{"compound": "zinc-blende CdTe", "space_group": "F-43m", "method": "PBEsol", "Poisson's ratio (Hill)": 0.347, "polycrystalline longitudinal elastic wave velocity v_l [km s⁻¹]": 3.213, "transverse acoustic velocity v_T in polycrystalline form [km s⁻¹]": 1.554, "Debye temperature derived from elastic moduli [K]": 160.2, "expt.": "Poisson's ratio 0.4, longitudinal speed of sound 3.4 km/s (zincblende, 300 K), transverse speed of sound 1.7 km/s (zincblende, 300 K), Debye temperature 158 K (sphalerite, best fit to thermal property data)"}
{"compound": "sodium telluride", "space_group": "Fm-3m, cubic", "method": "LDA", "Poisson's ratio (Hill)": 0.271, "polycrystalline longitudinal elastic wave velocity v_l [km s⁻¹]": 3.561, "transverse acoustic velocity v_T in polycrystalline form [km s⁻¹]": 1.996, "Debye temperature derived from elastic moduli [K]": 212.9}